## MoP$_{4}$Ta$_{2}$Ti in Pmm2, No. 25
MACE-MPA-0 (machine-learned potential) results
remark: without LO-TO splitting
highest-frequency Γ mode without LO–TO splitting: 268 cm-1